First-principles data

AsNiO3 (Pnma); HSE06 (remark: not the ground state); calculated band gap 0.0 eV